Simulation summary

AuCu₄Co₃Ru [Imm2, No. 44]; HSE06; net magnetic moment μ: 0.9 μB/atom